Computed values

[r2SCAN+rVV10] a shorted capacitor of polar (Pca21) Hf0.5Zr0.5O2 (001) between Ti-ended TiN(111) electrodes, 8 cation planes thick, ordered alloy, rock-salt TiN strained to fit the film, abrupt single-domain model, polarization counted from cubic fluorite, with 1/2 O added and 1/2 H added for each outermost cation at its top interface, polarized away from the top interface, planes counted from the interface that the polarization points away from (remark: not checked against measurements; the film became distorted at an interface): out-of-plane polar cation–anion displacement δz in cation plane 7 = 0.18 Å
[r2SCAN+rVV10] a shorted capacitor of wurtzite Al0.67Sc0.33N (0001) between Mo(110) electrodes, 8 cation planes thick, ordered alloy with zigzag chains of the rarer cation, bcc Mo strained to fit the film, abrupt single-domain model, with Sc in place of all the outermost cations at its top interface, polarized away from the top interface, planes counted from the interface that the polarization points away from (remark: not checked against measurements): out-of-plane polar cation–anion displacement δz in cation plane 7 = 0.56 Å, out-of-plane polar cation–anion displacement δz in cation plane 8 = 0.59 Å
[r2SCAN+rVV10] shorted BaTiO3-based FeCAP (P4mm phase, (001) orientation) with Pt(001) electrodes, film of 25 cation planes ending in BaO, fcc Pt taking the film's in-plane lattice, abrupt single-domain model, planes indexed from the interface with negative polarization bound charge (remark: not checked against measurements): out-of-plane polar cation–anion displacement δz in cation plane 7 = 0.14 Å, out-of-plane polar cation–anion displacement δz in cation plane 8 = 0.16 Å, out-of-plane polar cation–anion displacement δz in cation plane 9 = 0.14 Å, out-of-plane polar cation–anion displacement δz in cation plane 10 = 0.15 Å, out-of-plane polar cation–anion displacement δz in cation plane 11 = 0.14 Å, out-of-plane polar cation–anion displacement δz in cation plane 12 = 0.15 Å
[r2SCAN+rVV10] a shorted capacitor of tetragonal (P4mm) KNbO3 (001) between Ir-ended IrAl(001) electrodes, 16 cation planes thick, ending in NbO2 below and KO above, CsCl-type IrAl strained to fit the film, abrupt single-domain model, polarized toward the top interface, planes counted from the interface that the polarization points away from (remark: not checked against measurements; the electrode is strained by up to 6.1%): out-of-plane polar cation–anion displacement δz in cation plane 7 = 0.14 Å, out-of-plane polar cation–anion displacement δz in cation plane 8 = 0.09 Å, out-of-plane polar cation–anion displacement δz in cation plane 9 = 0.14 Å, out-of-plane polar cation–anion displacement δz in cation plane 10 = 0.09 Å, out-of-plane polar cation–anion displacement δz in cation plane 11 = 0.14 Å, out-of-plane polar cation–anion displacement δz in cation plane 12 = 0.08 Å
[r2SCAN+rVV10] short-circuited capacitor of tetragonal P4mm PbTiO3(001) with O-terminated IrO2(110) electrodes, 11 cation planes thick, ending in TiO2, rutile IrO2 strained to fit the film, abrupt single-domain model, planes counted from the interface that the polarization points away from (remark: not checked against measurements; an electrode reconstructed): out-of-plane polar cation–anion displacement δz in cation plane 7 = 0.29 Å, out-of-plane polar cation–anion displacement δz in cation plane 8 = 0.39 Å, out-of-plane polar cation–anion displacement δz in cation plane 9 = 0.29 Å, out-of-plane polar cation–anion displacement δz in cation plane 10 = 1.05 Å, out-of-plane polar cation–anion displacement δz in cation plane 11 = 0.36 Å
[r2SCAN+rVV10] shorted PbZr0.5Ti0.5O3-based FeCAP (P4mm phase, (001) orientation) with Pd(001) electrodes, 17 cation planes thick, ending in PbO, ordered alloy, fcc Pd strained to fit the film, single domain, planes counted from the interface that the polarization points away from (remark: not checked against measurements; an interface reacted): out-of-plane polar cation–anion displacement δz in cation plane 7 = 0.50 Å, out-of-plane polar cation–anion displacement δz in cation plane 8 = 0.37 Å, out-of-plane polar cation–anion displacement δz in cation plane 9 = 0.50 Å, out-of-plane polar cation–anion displacement δz in cation plane 10 = 0.37 Å, out-of-plane polar cation–anion displacement δz in cation plane 11 = 0.50 Å, out-of-plane polar cation–anion displacement δz in cation plane 12 = 0.37 Å
[r2SCAN+rVV10] a shorted capacitor of tetragonal (P4mm) PbTiO3 (001) between RuO2-ended SrRuO3(001) electrodes, 17 cation planes thick, ending in PbO, cubic perovskite SrRuO3 strained to fit the film, abrupt single-domain model, with La in place of all the outermost cations at its top interface, polarized away from the top interface, planes counted from the interface that the polarization points away from (remark: not checked against measurements): out-of-plane polar cation–anion displacement δz in cation plane 7 = 0.38 Å, out-of-plane polar cation–anion displacement δz in cation plane 8 = 0.29 Å, out-of-plane polar cation–anion displacement δz in cation plane 9 = 0.38 Å, out-of-plane polar cation–anion displacement δz in cation plane 10 = 0.29 Å, out-of-plane polar cation–anion displacement δz in cation plane 11 = 0.38 Å, out-of-plane polar cation–anion displacement δz in cation plane 12 = 0.29 Å
[r2SCAN+rVV10] capacitor stack at 0 V (film: wurtzite AlN (0001), both electrodes: Ru (0001)), 8 cation planes thick, hcp Ru strained to fit the film, abrupt single-domain model, with 1/3 N added for each outermost cation at its top interface, polarized away from the top interface, planes counted from the interface that the polarization points away from (remark: not checked against measurements): out-of-plane polar cation–anion displacement δz in cation plane 7 = 0.60 Å, out-of-plane polar cation–anion displacement δz in cation plane 8 = 0.64 Å
[r2SCAN+rVV10] shorted capacitor of wurtzite Al0.67Sc0.33N (0001) on Al(111) and under Ru(0001), 8 cation planes thick, ordered alloy with zigzag chains of the rarer cation, fcc Al and hcp Ru strained to fit the film, abrupt single-domain model, polarized away from the top interface, planes counted from the interface that the polarization points away from (remark: not checked against measurements): out-of-plane polar cation–anion displacement δz in cation plane 7 = 0.48 Å, out-of-plane polar cation–anion displacement δz in cation plane 8 = 0.53 Å